Computed values

Cd2PtTe2Br4 (#164) by r²SCAN, averaged at 300 K -> average hole effective mass 1.10 m_0